DFT results

We ran rev-vdW-DF2 on ordered In2S1.5SeTe0.5 (space group Cm, No. 8) and found that its density of electronic states g(E) within roughly 0.2 eV on either side of the Fermi level is 0.141 states/eV per atom.

When TaSiGe (space group P3_112, No. 151) is calculated with DFT-PBEsol, the density of electronic states g(E) within roughly 0.2 eV on either side of the Fermi level is 0.357 states/eV per atom.

We ran r2SCAN+rVV10 on Ti4C3 (space group R-3m, No. 166) and found that its density of electronic states g(E) within roughly 0.2 eV on either side of the Fermi level is 0.418 states/eV per atom.

When Nb2TaC2 (space group C2/c, No. 15) is calculated with r2SCAN+D3(BJ)-ATM, the density of electronic states g(E) within roughly 0.2 eV on either side of the Fermi level is 0.363 states/eV per atom.

We ran DFT-r2SCAN on AlB4P5 (space group R3m, No. 160) and found that its density of electronic states g(E) within roughly 0.2 eV on either side of the Fermi level is 0.055 states/eV per atom.

When LaY2RhPd2Al3 (space group Amm2, No. 38) (uniaxial [001] strain of +1.5%) is calculated with WC, the density of electronic states g(E) within roughly 0.2 eV on either side of the Fermi level is 0.689 states/eV per atom.

When WV4 (space group I4/m) (-1% biaxial strain in the (001) plane) is calculated with DFT-r2SCAN, the density of electronic states g(E) within roughly 0.2 eV on either side of the Fermi level is 1.333 states/eV per atom, the energy difference ΔE with respect to the unstrained lattice is 3.126 meV/atom and the half-trace of the in-plane stress tensor (compression negative) is -3.549 GPa.

We ran DFT-PBEsol on Au5In2Sn2 (space group P-3m1, No. 164) (at 2 gigapascals) (remark: doubtful) and found that its density of electronic states g(E) within roughly 0.2 eV on either side of the Fermi level is 0.322 states/eV per atom.

When Pd2AsTe (space group P-6m2, No. 187) is calculated with DFT-HSE06, the density of electronic states g(E) within roughly 0.2 eV on either side of the Fermi level is 0.417 states/eV per atom, the ⟨vF⟩ is 6.038 10⁵ m/s, the Voigt–Reuss–Hill shear modulus is 18.76 GPa, the Young's modulus (Voigt–Reuss–Hill average) is 53.53 GPa, the C11 is 148.9 GPa and the C12 is 122.8 GPa.

When Sr2Cu2Al (space group R-3m, No. 166) is calculated with optB88-vdW, the density of electronic states g(E) within roughly 0.2 eV on either side of the Fermi level is 0.678 states/eV per atom.

We ran vdW-DF on ordered ZnGa1.5Al0.5In (space group Immm, No. 71) and found that its density of electronic states g(E) within roughly 0.2 eV on either side of the Fermi level is 0.394 states/eV per atom.

When Sn6CuTe2 (space group P-62m, No. 189) is calculated with r2SCAN+SOC, the density of electronic states g(E) within roughly 0.2 eV on either side of the Fermi level is 0.468 states/eV per atom.

We ran AM05 on Pt2Ge3Se5 (space group R-3m, No. 166) (remark: doubtful) and found that its density of electronic states g(E) within roughly 0.2 eV on either side of the Fermi level is 0.451 states/eV per atom.

We ran DFT (LDA) on MnCN2 (space group P6_3/mmc, No. 194) (in the CoCN2 lattice) and found that its density of electronic states g(E) within roughly 0.2 eV on either side of the Fermi level is 0.527 states/eV per atom, its spin polarisation near the Fermi level is -48.62 % and its highest spin magnetic moment among all atomic sites is 1.907 μ_B.

We ran DFT (LDA) on MnPd (space group P4/mmm) (+3% biaxial strain in the (001) plane) (remark: not the ground state) and found that its density of electronic states g(E) within roughly 0.2 eV on either side of the Fermi level is 0.671 states/eV per atom, its ⟨vF⟩ is 4.650 10⁵ m/s, its spin polarisation near the Fermi level is -52.22 %, its highest spin magnetic moment among all atomic sites is 3.661 μ_B, its energy difference ΔE with respect to the unstrained lattice is 6.623 meV/atom and its half-trace of the in-plane stress tensor (compression negative) is 1.298 GPa. Measurements on unstrained MnPd (CuAuI type, P4/mmm) find an ordered moment of 4.4 μB (for Mn, 298 K, neutron diffraction).

We ran DFT-PBEsol on MgPtNiIn (space group F-43m, No. 216) and found that its density of electronic states g(E) within roughly 0.2 eV on either side of the Fermi level is 0.511 states/eV per atom, its ⟨vF⟩ is 6.677 10⁵ m/s, its C11 is 133.5 GPa, its C12 is 139.0 GPa, its C44 is 78.73 GPa and its Voigt–Reuss–Hill shear modulus is 29.25 GPa.

When LaFeCN (space group P4/nmm, No. 129) is calculated with DFT-PBEsol, the density of electronic states g(E) within roughly 0.2 eV on either side of the Fermi level is 0.400 states/eV per atom.

When Ca2FeIr4Ge3 (space group P-4m2, No. 115) is calculated with DFT-r2SCAN, the density of electronic states g(E) within roughly 0.2 eV on either side of the Fermi level is 0.477 states/eV per atom, the spin polarisation near the Fermi level is -27.99 % and the highest spin magnetic moment among all atomic sites is 3.177 μ_B.

When CoPd4Al5 (space group P4/mmm, No. 123) is calculated with WC, the density of electronic states g(E) within roughly 0.2 eV on either side of the Fermi level is 0.349 states/eV per atom, the spin polarisation near the Fermi level is 0.53 % and the highest spin magnetic moment among all atomic sites is 0.633 μ_B.

We ran N12-SX on In2Se (space group P-3m1, No. 164) and found that its density of electronic states g(E) within roughly 0.2 eV on either side of the Fermi level is 0.249 states/eV per atom.

When TaFe4Hg (space group F-43m, No. 216) is calculated with AM05, the density of electronic states g(E) within roughly 0.2 eV on either side of the Fermi level is 0.709 states/eV per atom, the spin polarisation near the Fermi level is 9.72 % and the highest spin magnetic moment among all atomic sites is 1.883 μ_B.

We ran DFT-r2SCAN on Zr2CoPtCu2Sn2 (space group P-4m2, No. 115) and found that its density of electronic states g(E) within roughly 0.2 eV on either side of the Fermi level is 0.278 states/eV per atom, its Voigt–Reuss–Hill shear modulus is 40.60 GPa, its Young's modulus (Voigt–Reuss–Hill average) is 112.1 GPa, its C11 is 228.2 GPa, its C12 is 96.17 GPa and its C13 is 143.4 GPa.

When B2 CoFe is calculated with mTASK, the density of electronic states g(E) within roughly 0.2 eV on either side of the Fermi level is 0.196 states/eV per atom, the ⟨vF⟩ is 9.883 10⁵ m/s, the spin polarisation near the Fermi level is 13.76 % and the highest spin magnetic moment among all atomic sites is 3.029 μ_B. When it is measured, the ordered moment is 2.8 μB (for Fe, ordered alloy, approximate, neutron diffraction and magnetization).

We ran LAK on Sc5IrIn4 (space group P4/mmm) (-1% biaxial strain in the (001) plane) and found that its density of electronic states g(E) within roughly 0.2 eV on either side of the Fermi level is 0.773 states/eV per atom.

We ran DFT-r2SCAN on Al3Cu4 (space group I4/mmm) (on the lattice of Ti3Cu4) and found that its density of electronic states g(E) within roughly 0.2 eV on either side of the Fermi level is 0.185 states/eV per atom.

We ran DFT-PBEsol on Ru3Pt2NiAl2 (space group P4/mmm, No. 123) (shear strain of +3.6% between the [001] and [110] directions) and found that its density of electronic states g(E) within roughly 0.2 eV on either side of the Fermi level is 0.926 states/eV per atom, its energy difference ΔE with respect to the unstrained lattice is 9.365 meV/atom and its σ_shear is 6.275 GPa.

We ran DFT (LDA) on Ca2Pd2Sn3Pb (space group Cm, No. 8) (in the Ca2Pd2Sn3Ge lattice) and found that its density of electronic states g(E) within roughly 0.2 eV on either side of the Fermi level is 0.366 states/eV per atom.

When CaCd (space group Pnma, No. 62) is calculated with AM05, the density of electronic states g(E) within roughly 0.2 eV on either side of the Fermi level is 0.835 states/eV per atom.

We ran DFT (LDA) on MgRh4CoGa2 (space group P4/mmm, No. 123) and found that its density of electronic states g(E) within roughly 0.2 eV on either side of the Fermi level is 0.806 states/eV per atom, its spin polarisation near the Fermi level is -53.60 % and its highest spin magnetic moment among all atomic sites is 1.923 μ_B.

We ran r2SCAN+rVV10 on TiSe2 (space group P6_3mc, No. 186) (-2% isotropic strain within the (0001) plane) and found that its density of electronic states g(E) within roughly 0.2 eV on either side of the Fermi level is 0.276 states/eV per atom.

We ran DFT-HSE06 on Ti3Co2Au3 (space group P-62m, No. 189) (shear strain of +3.38% between the [11-20] and [0001] directions) and found that its density of electronic states g(E) within roughly 0.2 eV on either side of the Fermi level is 0.450 states/eV per atom.

We ran r2SCAN+SOC on Zr3W2 (space group I4/mmm, No. 139) (uniaxial [001] strain of -1.6%) and found that its density of electronic states g(E) within roughly 0.2 eV on either side of the Fermi level is 1.419 states/eV per atom, its energy difference ΔE with respect to the unstrained lattice is 0.986 meV/atom and its uniaxial stress (+ tensile, − compressive) is -0.988 GPa.